Calculated properties

Within r2SCAN, Ti4WCo [Cmmm] is found to have a Debye temperature from elastic wave velocities of 334.5 K.

RbZnP [P-6m2] was studied in BEEF-vdW, where its Debye temperature from elastic wave velocities equals 276.4 K.

Within r2SCAN, Ag4 La3 Pd4 [No. 71] (in the La3Pd4Zn4 lattice) is found to have a Debye temperature from elastic wave velocities of 190.8 K.

C1 F1 Sr1 [No. 12] was studied in PBEsol, where its Debye temperature from elastic wave velocities equals 261.8 K.

Co2NiAgAl4 [Pmm2] (on the lattice of Co2NiCuAl4) was studied in r2SCAN, where its Debye temperature from elastic wave velocities equals 554.8 K.

Cr1 Cu3 [No. 139] was studied in PET-OMat-S (machine-learned potential), where its Debye temperature from elastic wave velocities equals 356.4 K.

Hg2 S1 Se3 Zn2 [No. 6] was studied in PBEsol, where its Debye temperature from elastic wave velocities equals 201.1 K.

CdHgSe2 [P4/mmm] (on the lattice of CdHgS2) was studied in LDA, where its Debye temperature from elastic wave velocities equals 258.1 K.

Ir3 Ni1 Pt2 [No. 12] was studied in PBEsol, where its Debye temperature from elastic wave velocities equals 377.6 K.

Cl3 Cu1 Li2 [No. 139] was studied in PBEsol, where its Debye temperature from elastic wave velocities equals 327.6 K.

Within PET-OMat-S (machine-learned potential), GdRhGa [Cmcm] is found to have a Debye temperature from elastic wave velocities of 267.5 K.

Within PBEsol, ordered LuTe0.5S0.5 [No. 166] is found to have a Debye temperature from elastic wave velocities of 237.0 K.

Within PBEsol, S3 Se3 Sn2 Zn4 [No. 8] is found to have a Debye temperature from elastic wave velocities of 184.5 K and a hole effective mass (harmonic mean over directions) of 1.306 m_0.

Within MACE-MPA-0 (machine-learned potential), LiNi5 [R32] is found to have a Debye temperature from elastic wave velocities of 435.1 K.

ordered Hg0.25Cd0.75S [No. 160] was studied in PBEsol, where its Debye temperature from elastic wave velocities equals 201.9 K.

Within HSE06, ordered LaAl0.75In0.25 [No. 12] is found to have a Debye temperature from elastic wave velocities of 274.0 K.

Within MACE-MPA-0 (machine-learned potential), Cu2 Lu1 Mg1 [No. 63] is found to have a Debye temperature from elastic wave velocities of 231.8 K.

Mo4 Nb1 Ni1 [No. 65] (in the NbWMo4 lattice) was studied in PBEsol, where its Debye temperature from elastic wave velocities equals 343.0 K.

Within PBEsol, ZnGeSe [P3m1] is found to have a Debye temperature from elastic wave velocities of 285.0 K.

hcp Ni was studied in CHGNet 0.3.0 (machine-learned potential), where its Debye temperature from elastic wave velocities equals 448.4 K. As measured, Ni (phase not stated) has a Debye temperature of 450 K (low temperature limit).

L12 PuAl3 was studied in LDA (remark: not the ground state), where its Debye temperature from elastic wave velocities equals 375.5 K.

Within r2SCAN, Mg1 S1 Se2 Zn2 [No. 44] is found to have a Debye temperature from elastic wave velocities of 293.1 K.

Co1 P1 S1 [No. 31] was studied in PET-OMat-S (machine-learned potential), where its Debye temperature from elastic wave velocities equals 629.8 K.

Within PBEsol, Fe1 In3 Zr2 [No. 194] (remark: not the ground state) is found to have a Debye temperature from elastic wave velocities of 332.1 K.

Hf3 N2 Ta2 Zr3 [No. 69] was studied in PBEsol, where its Debye temperature from elastic wave velocities equals 369.3 K.

ordered Sn0.25Si0.75 [No. 115] was studied in r2SCAN, where its Debye temperature from elastic wave velocities equals 442.1 K.

Au1 N1 Ni3 [No. 221] was studied in SevenNet-0 (machine-learned potential), where its Debye temperature from elastic wave velocities equals 292.2 K.

BiGaTeO6 [P312] was studied in PBEsol, where its Debye temperature from elastic wave velocities equals 425.3 K.

Within r2SCAN, Pd5 Sn1 [No. 59] (in the Pd5Al lattice) is found to have a Debye temperature from elastic wave velocities of 311.6 K.

Within PBEsol, TaAg [P4/mmm] is found to have a Debye temperature from elastic wave velocities of 234.7 K.

V2Pt3 [Cmcm] (on the lattice of V2Ni3) was studied in r2SCAN, where its Debye temperature from elastic wave velocities equals 505.4 K.

Within PBEsol, P1 Si1 Te2 Y4 [No. 74] is found to have a Debye temperature from elastic wave velocities of 324.9 K.